Calculated properties

A Ga atom (in C2H6GaO; bonded to O and C, and to 2 O of the surface) of the adsorbed product of the step O-GaEt2* + H2O → O-GaEt(OH)* + C2H6 (earlier: GaEt3 binds at O-H and loses Et as C2H6) on hydroxylated rutile SnO2(110), with 4.7 terminal OH and 4.7 bridging OH per nm² (coverage 0.78 per nm²) was studied in r²SCAN on r²SCAN+rVV10 geometries (remark: the product may have lower forms), where its net Bader charge of the gallium atom in the ground state equals 1.66 e, its Bader charge of Ga with the core hole (hole charge included) equals 2.01 e and its Bader electrons gained by the adsorbate upon core-hole creation (overestimates the charge transfer) equals 0.30.

the reaction Si2H6* → SiH3SiH2* + H* on Si-terminated tetragonal MoSi2(112) precovered with 4.8 Cl per nm² (1.24 nm² cell) was studied in r²SCAN+rVV10//rev-vdW-DF2 (remark: the same calculation in rev-vdW-DF2 missed its lab check on clean surfaces' barriers; the surface itself rearranges; the layer rearranges into a higher form than its reference, and a lower one may exist; only an estimate, as no saddle converged), where its E_a from the adsorbed reactant equals 0.25 eV, its E_a,rev (from separately adsorbed products) equals 0.76 eV and its transition-state energy relative to that on the clean surface, both referenced to the gas phase equals -0.13 eV.

Within HSE06 on r²SCAN geometries, an O atom (bonded to 2 Ga and 1 Zn; 1.62 Å from the defect) at interstitial H (charge +1; as a hydroxyl; nearest metals Ga at 2.4 Å, Zn at 2.5 Å, Zn at 2.6 Å, Ga at 2.7 Å and Ga at 3.0 Å) in amorphous Ga-Zn mixed oxide with a molar Ga-to-Zn ratio of 2:1 (remark: such values missed their lab check; a learned potential made the glass; includes a lasting rearrangement of the glass) is found to have a ¹⁷O C_Q of 4.09 MHz.

Within r²SCAN on r²SCAN+rVV10 geometries, a free-standing (001) film of 6 cation layers cut from monoclinic (P21/c) Hf0.5Zr0.5O2 (Hf and Zr in alternate planes, 2×1 cell, bare, doped with 2 N for O and 1 O vacancy per 53 Å² cell, dopants in the middle layers) (remark: not checked against measurements; the doped film is only metastable; its sign can depend on which middle layer the dopants took) is found to have a vacuum-level step of the doped film minus that of the undoped film (each as the originally higher-level face minus the other) of 0.31 eV.

Within r2SCAN meta-GGA, a Zn atom (bonded to 4 O; 3.19 Å from the defect) at interstitial H (charge -1; as H on metal; nearest metals Ga at 1.7 Å, In at 1.9 Å, In at 2.3 Å, Zn at 3.2 Å and Ga at 3.5 Å) in amorphous In-Ga-Zn oxide (In:Ga:Zn = 3:1:2) (remark: not checked against measurements; a learned potential made the glass; usually not the lowest form at this charge; without the cell's charged background, about 0.2 eV higher per unit of positive charge; with the core hole its sign may differ) is found to have a Zn 1s XPS binding energy shift (initial-state approximation) referenced to the mean of all Zn sites in the defect-free film of 0.00 eV and a ΔE_B(Zn 1s, initial state) with respect to the same site in the defect-free cell of -0.02 eV.

Within HSE06 on r²SCAN geometries, InGaZnO4 (R3m) with Ce on 11.1% of the Zn sites (1.4×10²¹ cm⁻³) (crystal with Ga and Zn in separate layers, periodic array of neutral dopants, at the undoped r2SCAN lattice, no spin-orbit coupling) (remark: this method missed its lab check) is found to have a calculated Δ(E_C − E_V) of the pristine host with the same density n of jellium-compensated electrons of -0.130 eV, a blue shift of the absorption edge of the undoped host at the same electron concentration in jellium of 1.257 eV, an electron optical mass in the jellium-doped pure host at equal carrier density of 0.443 m_0 and a bare plasma energy of the jellium-doped host at the same electron density of 2.06 eV.

Within r²SCAN+rVV10, a polar o-phase (Pca21) ZrO2 (111) layer between two grounded Au (111) contacts (6 cation planes thick, fcc Au strained to fit the film, abrupt single-domain model, polarization counted from cubic fluorite) (remark: not checked against measurements; the electrode is strained by up to 6.8%; an electrode reconstructed) is found to have a normal component of the zero-field polarization for the geometry of the film's central layers, measured from centrosymmetric cubic fluorite of 28.2 μC/cm2, a dielectric displacement at the film centre of 27.2 μC/cm2 and a relative change in out-of-plane lattice spacing from bulk to film center at the same in-plane lattice of -0.1 %.

Within r²SCAN+rVV10, rutile TiO2 with 2 Ti replaced by Zn and 4 by Sb in a supercell of 12 formula units (lowest arrangement found, stress-free, space group Cmmm, the ideal rutile cell's axes a ≤ b) (remark: not checked against measurements) is found to have a unit cell parameter a of 4.624 Å, a b-axis length of 4.624 Å, a unit-cell dimension c of 3.042 Å and a volume per formula unit of 32.53 Å^3.

Within HSE06 (relaxed in HSE06), an O vacancy in amorphous Al-Sn-Zn oxide (Al:Sn:Zn = 1:2:4) (12 sampled sites that can trap electrons, Fermi level at the conduction band minimum) (remark: a learned potential made the glass; not checked against measurements) is found to have a fraction of sites with thermodynamically stable charge state 0 of 92 % and a fraction of sites with thermodynamically stable charge state +2 of 8 %.

A C atom (bonded to 3 C and Ru) of intact adsorbed Ru(EtCp)2 on bare β-Si3N4(0001) (coverage 0.67 per nm²) was studied in r²SCAN on r²SCAN+rVV10 geometries (remark: the surface is metastable, as it has a lower form; partly dissociated, with a bond stretched by over 18%; less sure, as electrons probably drifted into a level that the hole pulls down), where its Bader charge of C with the core hole (hole charge included) equals -1.20 e and its Bader electrons gained by the adsorbate upon core-hole creation (overestimates the charge transfer) equals 0.38.

N in an interstitial position in hexagonal TaSi2 in P6222, no. 180 (most stable site, N next to 2 Si and 1 Ta, N taken from N2 gas) was studied in RPBE on rescaled r²SCAN geometries (remark: not checked against measurements), where its dissolution energy neglecting zero-point vibrations equals 2.15 eV and its E_sol incl. r2SCAN ZPE equals 2.19 eV.

Within r2SCAN meta-GGA, N migration along a Σ3 [1-10](111) symmetric tilt boundary of bcc-Ta (remark: this method missed its lab check) is found to have a ΔE_sub of N relative to the most stable N state there of 0.98 eV and an energy of the N interstitial relative to the lowest-energy N configuration there of 0.00 eV.

the fcc Rh Σ9 (114)[1-10] symmetrical tilt grain boundary containing W (substituting for Rh, 0.82 solute atoms per nm²) was studied in r2SCAN meta-GGA, where its minimum W–Rh separation equals 2.55 Å, its net Bader charge of the W solute atom equals 1.18 e and its Δδ_n (normal expansion, relative to clean GB) equals 0.01 Å.

Within rev-vdW-DF2, a bilayer of GaSe-type In2SeTe (Se-In-In-Te from the bottom) on GaSe-type In2SeTe (Te-In-In-Se from the bottom) in AbbA BccB stacking (sites lettered from the bottom, anions in capitals) (remark: not checked against measurements; sensitive to the choice of valence shells) is found to have an interlayer spacing d (between the facing atomic planes) of 2.920 Å.

Os in an interstitial position in hexagonal WC in P-6m2, no. 187 was studied in RPBE on r²SCAN geometries (remark: not checked against measurements), where its solution energy of Os relative to bulk Os equals 11.57 eV.

A complex of a S-for-N substitution and a Hf-for-Al substitution in 2H-AlN (charge 0, spin 1, about C3v symmetry, nucleus: Al with 4 N at 1.84 to 1.91 Å, 3.2 Å from the atom with the most spin, mean of 6 alike) was studied in HSE06 hybrid DFT (remark: the isotropic part lacks core polarization), where its ²⁷Al isotropic hyperfine coupling constant equals 2.40 MHz and its ²⁷Al dipolar hyperfine coupling b (A_∥ = a_iso + 2b) equals -0.62 MHz.

Within DD-RSH-CAM, a Ca-for-Al substitution in cubic ordered Ga0.25Al0.75P in P-43m, no. 215 (an ordered alloy) (remark: not converged with the cell's size; a lower state may be missing; this method missed its lab check on levels) is found to have an emission linewidth at 300 K for electron capture by the 0 charge state of 0.30 eV.

Within harmonic transition-state theory on r²SCAN+rVV10//rev-vdW-DF2, CoH(PF3)4(ads) → Co(PF3)4(ads) + H(ads) on Si-terminated CoSi2(111) at an H precoverage of 8.1 nm⁻² (1.49 nm² cell) (remark: the same calculation in rev-vdW-DF2 missed its lab check on clean surfaces' barriers; the layer has a lower arrangement that the search missed; may be too fast, as any rise to the separated fragments isn't counted) is found to have a log10 of the forward rate coefficient in s⁻¹ at 200 °C of 8.8, a log10 of the forward rate coefficient in s⁻¹ at 300 °C of 9.6, a log10 of the forward rate coefficient in s⁻¹ at 400 °C of 10.1 and a base-10 logarithm of the reaction probability per incident gas molecule at 300 °C, if not blocked by the layer of -2.1.

Within DFT-LDA, antipolar Pbca-ZrO2 with 6.25% of the host cations replaced by gallium and 1.56% of the oxygen sites left vacant to compensate (clamped to the polar phase's (111) plane at 0% biaxial strain, in its own lowest orientation, one quasi-random Zr30Ga2O63 cell) (remark: not checked against measurements) is found to have a calculated E_gap (counting any defect levels) of 3.6 eV.

One Cl2 molecule in non-crystalline TiSi2O6 (at one cell's bottleneck, in a ring of 2 Ti, 4 Si and 6 O atoms, centred 2.27 Å from the nearest atom of the undisturbed glass, closest contact Cl to O 2.69 Å) was studied in transition-state theory on r²SCAN+rVV10 (remark: not checked against measurements; a learned potential made the glass; bonds of the glass change; may hold only below about 10^3 Pa; for the intact gas, which may also react with the glass; uncertain by an order of magnitude or more; a real film may be far more permeable), where its log10 of that cell's dilute-gas permeability in mol/(m s Pa) at 25 °C equals -41.1.

An ordered monolayer of the thiol C6HF5S (R-SH → RS* + ½ H2, R = pentafluorophenyl) on bare Ni(111) (3.85 molecules per nm², 2 per cell) was studied in BEEF-vdW on rev-vdW-DF2 geometries (remark: not checked against measurements; uncertain by about 0.2 μB), where its spin moment change Δm_s of the FM slab on coating equals -0.4 μB per molecule.

Interstitial Ta in Al4Sb3As in P-43m (an ordered alloy, in the growth that favours it most, with chemical potentials relative to the elements of -0.44 eV for Ta) was studied in r²SCAN+rVV10 with HSE06 band edges (remark: a lower state may be missing; an unsure finite-size correction; not checked against measurements), where its E_form at the VBM (q = +4) equals 2.73 eV and its E_form at the VBM (q = +3) equals 2.05 eV.

TS2 of Si-N bond cleavage in the SiCN model cluster SiF3-NHCH3 under aqueous acid hydrolysis with H3O⁺ (3 further explicit waters, etchant at 1 mol/L, associative path; at this point: H transfer) was studied in ωB97M-V/SMD//B3LYP-D4, where its WBI of the Si–N bond to the leaving group equals 0.48, its IAO partial charge of the central Si equals 2.04 e and its IAO charge on the leaving N equals -0.62 e.

phosphorus at the Σ5 (310)[001] symmetric tilt grain boundary in bcc tungsten (one solute atom per 0.79 nm²) was studied in DFT (PBEsol) (remark: the same calculation in r2SCAN missed its lab check), where its minimum segregation energy over all sites, relative to a substitutional site in bulk W (negative if bound) equals -2.54 eV.